According to r²SCAN, Al2Pd2Y (I4/mmm) has an interband ε_2 at 3 eV of 6.5 and an interband ε_2 at 5 eV of 6.8.

According to r²SCAN, SrYIn (Pnma) has a nearest-neighbour Y–In distance of 3.15 Å and a nearest-neighbour Sr–In distance of 3.46 Å.

At the r²SCAN level, ordered Ti3Ga1.5Al0.5 (P2_1/m) shows a heat of formation of -0.41 eV per atom.

At the r²SCAN level, In3Zn2Sr2 (Cmcm) shows an electric field gradient (EFG) V_zz at zinc nuclei of -3.06 ×10²¹ V/m², a (V_xx − V_yy)/V_zz at the Zn site of 0.67, a modulus of the zinc nuclear quadrupole coupling e²Qq/h of 9.04 MHz and a position of the highest-frequency peak in the zinc NQR spectrum of 2.53 MHz.

According to r²SCAN, SrMgPt2Al2 (P-3m1) has a perceptual lightness L* of 84, a CIELAB a* of -12, a CIELAB b* (+ yellow, − blue) of 26 and a chroma (C*_ab) of 29.

According to r2SCAN+U, ordered Zr0.5Ti0.5F3 (R-3m) has an electron density-of-states effective mass of 2.1 m_0, a CB effective density of states at 300 K of 7.4e+19 cm^-3, a splitting between the lowest CB and the next like-spin CB of 0.14 eV, an effective mass of holes of 9.5 m_0, a valence band DOS mass of 15 m_0 and an effective density of states in the valence band at 300 K of 1.5e+21 cm^-3.

According to r²SCAN, Ga3AuY2 (Cm) has a total magnetic moment per atom of 0.07 μB/atom.

According to r²SCAN, Zn6CuRh (Pmm2) has an interband ε_2 at 0.5 eV of 77, an interband ε_2 at 0.75 eV of 54, an interband ε_2 at 1 eV of 33, an interband ε_2 at 1.25 eV of 26, an interband ε_2 at 1.5 eV of 25 and an interband ε_2 at 2 eV of 16.

According to r2SCAN+rVV10, Tl2TeO2F4 (C2/m) has an effective hole mass parallel to b of 0.89 m_0, a m_h* (10° from a*) of 5.7 m_0 and a hole effective mass at 10 degrees from the crystallographic c direction of 8.1 m_0.

At the r²SCAN level, Er3NiSi3 (C2/m) shows a 5d orbital population per Er atom (occupied states) of 2.2, a barycentre of the filled part of the Er 5d band referenced to the Fermi energy of -2.38 eV, a 3d orbital population per Ni atom (occupied states) of 8.9, a barycentre of the filled part of the Ni 3d band referenced to the Fermi energy of -2.09 eV, a 3p orbital population per Si atom (occupied states) of 3.0 and a barycentre of the filled part of the Si 3p band referenced to the Fermi energy of -2.93 eV.

According to r2SCAN+rVV10, La4Ba2Sb3O2 (I4/mmm) has a perceptual lightness L* of 60, a CIELAB a* of -5, a CIELAB b* (+ yellow, − blue) of -10 and a chroma (C*_ab) of 11.

According to r²SCAN, AuAgLa3 (Cmcm) has a N_5d(E_F) of La in states/(eV·La atom) of 1.04, a N_4f(E_F) of La in states/(eV·La atom) of 0.12, a N_4d(E_F) of Ag in states/(eV·Ag atom) of 0.061 and a N_5d(E_F) of Au in states/(eV·Au atom) of 0.095.

According to r2SCAN+U, VSnCa2O6 (P2_1/c) has an electric field gradient (EFG) V_zz at vanadium nuclei of 6.57 ×10²¹ V/m², a (V_xx − V_yy)/V_zz at the V site of 0.16, a modulus of the vanadium nuclear quadrupole coupling e²Qq/h of 8.26 MHz and a position of the highest-frequency peak in the vanadium NQR spectrum of 1.77 MHz.

At the r²SCAN level, PuPaCa2N4 (P2/m) shows a calculated E_g^SOC of 0.00 eV.

At the r²SCAN level, Heusler AlMnRh2 shows a 4d orbital population per Rh atom (occupied states) of 8.5, a barycentre of the filled part of the Rh 4d band referenced to the Fermi energy of -2.82 eV, a 3d orbital population per Mn atom (occupied states) of 5.5, a barycentre of the filled part of the Mn 3d band referenced to the Fermi energy of -2.91 eV, a 3p orbital population per Al atom (occupied states) of 2.2 and a barycentre of the filled part of the Al 3p band referenced to the Fermi energy of -3.80 eV.

According to r²SCAN, PtIrNi (P4/nmm) has a N_3d(E_F) of Ni in states/(eV·Ni atom) of 1.05, a N_5d(E_F) of Ir in states/(eV·Ir atom) of 0.99 and a N_5d(E_F) of Pt in states/(eV·Pt atom) of 0.87.